* Ga4TeSe3 (space group P3m1), -3% biaxial strain in the (0001) plane, other dimensions held: PET-MAD-S 1.6+D3(BJ) (machine-learned potential) lowest optical phonon at the zone centre (negative if imaginary) 20.37 cm⁻¹
* RuNiAl2 (space group P4/mmm): GGA-PBE lowest optical phonon at the zone centre (negative if imaginary) 166.7 cm⁻¹
* Sc2AlN3 (space group P-3m1), +1.6% uniaxial strain along [0001], other dimensions held: GGA-PBEsol lowest optical phonon at the zone centre (negative if imaginary) 175.8 cm⁻¹
* PdCo3Si4 (space group R3): GGA-PBE lowest optical phonon at the zone centre (negative if imaginary) 127.6 cm⁻¹
* Si2CGe (space group I-42d): PET-OMat-S (machine-learned potential) lowest optical phonon at the zone centre (negative if imaginary) 148.1 cm⁻¹
* WMoO6 (space group Pmm2): GGA-PBE lowest optical phonon at the zone centre (negative if imaginary) -312.1 cm⁻¹
* LiPt4PBi2 (space group P4/mmm): MACE-MPA-0 (machine-learned potential) lowest optical phonon at the zone centre (negative if imaginary) -55.00 cm⁻¹
* GaSnTe2 (space group P4/mmm): vdW-DF-cx lowest optical phonon at the zone centre (negative if imaginary) 20.77 cm⁻¹
* Na3Hg (space group Fm-3m), at 3 GPa: PET-OMat-S (machine-learned potential) lowest optical phonon at the zone centre (negative if imaginary) 84.65 cm⁻¹
* GaAlAs2 (space group P3m1), +1% biaxial strain in the (0001) plane: AM05 lowest optical phonon at the zone centre (negative if imaginary) 63.58 cm⁻¹
* 1T-NiTe2 (space group P-3m1), +1% biaxial strain in the (0001) plane: PBE+D3(BJ) lowest optical phonon at the zone centre (negative if imaginary) 78.97 cm⁻¹
* HfSeTe, two-dimensional structure: PET-OMAD-S (machine-learned potential) lowest optical phonon at the zone centre (negative if imaginary) 89.72 cm⁻¹